Computed values

With r2SCAN+U+rVV10, we obtain for Mn₂Cl₅ (C2/c) (remark: the magnetic order is undecided) a net spin moment of 1.29 μ_B/atom.
With DFT (PBE), we obtain for CsMn4F12 (R3) a net spin moment of 1.00 μ_B/atom.
With DFT (PBE), we obtain for LaGe2 (P6/mmm) a net spin moment of 0.00 μ_B/atom.
With DFT (PBEsol), we obtain for NbFe₄Al₅ (C2/m) a net spin moment of 0.00 μ_B/atom.
With r2SCAN meta-GGA, we obtain for MgH(BH4) (I-4) a net spin moment of 0.00 μ_B/atom.
With r2SCAN meta-GGA, we obtain for Li₃Zn₂Sn₄ (P6₃/mmc) a net spin moment of 0.00 μ_B/atom.
With r2SCAN+rVV10, we obtain for LiHo(CN₂)₂ (Pbcn) (remark: 4f moments left out) a net spin moment of 0.00 μ_B/atom.
With r2SCAN+D4, we obtain for (H₃O)HS₂O₃Cl₄ (P2₁) a net spin moment of 0.00 μ_B/atom.
Calculations on wakefieldite (YVO₄) with r2SCAN+D3 yield a net spin moment of 0.00 μ_B/atom.
Calculations on Cs₂MgGe₄ (P3m1) with r2SCAN meta-GGA yield a net spin moment of 0.00 μ_B/atom.
With DFT (PBE), we obtain for GaVWO7 (Pm) a net spin moment of 0.00 μ_B/atom.
Calculations on RbMn(OH)4 (P-1) with r2SCAN+rVV10 yield a net spin moment of 0.00 μ_B/atom.
Calculations on LiScTiO₄ (C2) with r2SCAN meta-GGA yield a net spin moment of 0.00 μ_B/atom.
Calculations on La3Ta2N6 (I4/mmm) with r2SCAN meta-GGA yield a net spin moment of 0.00 μ_B/atom.
Calculations on (SCl₂)(PSCl₃) (P1) with r2SCAN+D4 yield a net spin moment of 0.00 μ_B/atom.
Calculations on Mg₃SiSe₄Cl₂ (Pnma) with r2SCAN meta-GGA yield a net spin moment of 0.00 μ_B/atom.